Simulation summary

crystal	symmetry	method	result
columbite-type manganese metavanadate	-	PBEsol+U	high-frequency dielectric constant ε∞ 7.93; min. optical phonon freq. (Γ point) 70 cm^-1; top of the phonon spectrum at Γ with the LO–TO correction applied 868 cm^-1; static birefringence Δn(0) 1.30; lowest IR-active phonon frequency 118 cm^-1
As4 Be1 Hg1 Si2	I-4	HSEsol	high-frequency dielectric constant ε∞ 11.28; min. optical phonon freq. (Γ point) 65 cm^-1; top of the phonon spectrum at Γ with the LO–TO correction applied 500 cm^-1
neodymium zirconium oxide Nd2Zr3O9	P-1	r2SCAN	high-frequency dielectric constant ε∞ 4.67; min. optical phonon freq. (Γ point) 75 cm^-1; top of the phonon spectrum at Γ with the LO–TO correction applied 776 cm^-1; average polar-mode frequency ⟨ω⟩ 145 cm^-1
barium tungsten oxide Ba2WO5	Pca21	r2SCAN	high-frequency dielectric constant ε∞ 3.61; min. optical phonon freq. (Γ point) 8 cm^-1; top of the phonon spectrum at Γ with the LO–TO correction applied 926 cm^-1; average polar-mode frequency ⟨ω⟩ 16 cm^-1
orthorhombic inverse perovskite Sr3SiO	-	r2SCAN	high-frequency dielectric constant ε∞ 11.06; min. optical phonon freq. (Γ point) 35 cm^-1; top of the phonon spectrum at Γ with the LO–TO correction applied 367 cm^-1; average polar-mode frequency ⟨ω⟩ 148 cm^-1
Pb4Zr3TiO12	Cm	HSE06	high-frequency dielectric constant ε∞ 5.20; min. optical phonon freq. (Γ point) 34 cm^-1; top of the phonon spectrum at Γ with the LO–TO correction applied 745 cm^-1
strontium tungsten oxide SrW2O6	C2/m	HSE06, on the structure from r2SCAN+U	high-frequency dielectric constant ε∞ 4.29
S2 Se2 V1 W1	P-6m2	HSE06, on the structure from r2SCAN+U+rVV10	high-frequency dielectric constant ε∞ 13.14